Computed values

Formula  Symmetry  Case  Functional  Remark  Isotropic hyperfine constant a(²⁹Si) [MHz]  ²⁹Si anisotropic HFCC A$_{aniso}$ (A∥ = A$_{iso}$ + 2A_aniso) [MHz]
beta-Si3N4  P63/m  B on Si's site next to interstitial H, charge -1, spin 1/2, about C1 symmetry, nucleus: Si with 4 N at 1.73 to 1.76 Å, 2.63 Å from the atom with the most spin  HSE06  this charge is never the stable one; the isotropic part lacks core polarization  -2.63  -0.41
Si  -  nitrogen interstitial, charge 0, spin 1/2, about Cs symmetry, nucleus: Si with 4 Si at 2.29 to 2.36 Å, 2.29 Å from the atom with the most spin, mean of 2 alike  PBEsol on HSE06 geometries  the isotropic part lacks core polarization  -12.9  -1.51
α-quartz SiO$_{2}$  -  silicon-site boron, charge 0, spin 1/2, about C1 symmetry, nucleus: Si with 4 O at 1.61 Å, 4.14 Å from the atom with the most spin  r²SCAN on HSE06 geometries  the isotropic part lacks core polarization  -1.00  -0.36
4H-SiC  P63mc  Ti on Si's site next to a vacancy of C, 4H polytype, charge -1, spin 1/2, on the hexagonal site of C and the quasi-cubic site of Si, about Cs symmetry, nucleus: Si with 3 C at 1.89 to 1.92 Å, 2.75 Å from the atom with the most spin, mean of 2 alike  DD-PBE0 on HSE06 geometries  the isotropic part lacks core polarization  -147  -19.0